With PET-OMAD-S (machine-learned potential), we obtain for AlAgCu2S4 [I-42m, tetragonal] a shear modulus (Hill average) of 15.52 GPa, a Young's modulus (Hill average) of 43.82 GPa, an elastic constant C11 of 95.52 GPa, an elastic constant C12 of 80.43 GPa, an elastic constant C13 of 75.63 GPa and an elastic constant C33 of 89.47 GPa. With MACE-MPA-0 (machine-learned potential), we obtain for AuPdTi [I4mm, tetragonal] a shear modulus (Hill average) of 62.56 GPa, a Young's modulus (Hill average) of 165.9 GPa, an elastic constant C11 of 197.5 GPa, an elastic constant C12 of 152.7 GPa, an elastic constant C13 of 111.6 GPa and an elastic constant C33 of 288.6 GPa. Calculations on CdPb6Se7 [I4/mmm, tetragonal] with GFN1-xTB (tight binding) yield a shear modulus (Hill average) of 27.22 GPa, a Young's modulus (Hill average) of 73.42 GPa, an elastic constant C11 of 133.2 GPa, an elastic constant C12 of 108.3 GPa, an elastic constant C13 of 25.68 GPa and an elastic constant C33 of 152.0 GPa. Calculations on PbTiSr2O6 [C2/m, monoclinic] with PBEsol yield a shear modulus (Hill average) of 62.14 GPa, a Young's modulus (Hill average) of 163.7 GPa, a Poisson's ratio (Hill average) of 0.317, a longitudinal speed of sound in a polycrystal of 5.907 km/s and a transverse speed of sound in a polycrystal of 3.059 km/s.